Computed values

r2SCAN+rVV10 predicts that ThGeTe4 in Cmc2_1 has an exfoliation energy of 22.3 meV/Å² and an exfoliation energy without the dispersion term of 6.55 meV/Å².
r2SCAN predicts that Ag4In3 in I4/mmm has an energy of formation of -0.01 eV per atom.
r2SCAN predicts that the (116) facet of In3Zr in I4/mmm has a work function of 4.13 eV.
r2SCAN+rVV10 predicts that the (010) facet of orthorhombic perovskite calcium zirconium sulfide (remark: from the mean of two faces 1.5 eV apart; about 0.9 eV more on a face of like energy) has a semilocal electron affinity of 4.18 eV and a semilocal ionisation energy of 5.71 eV.
r2SCAN predicts that the (0001) facet of Ba2NF in R-3m has a surface energy of 0.41 J/m².
r2SCAN gives the (221) facet of NiV6Si in Pm-3 a surface energy of 2.70 J/m².
r2SCAN gives the (001) facet of bismuth oxytelluride in I4/mmm an adsorption energy of H2O by r2SCAN of -0.60 eV.
r2SCAN predicts that Nb2Mn3Al in P63/mmc has a bulk modulus of 113 GPa.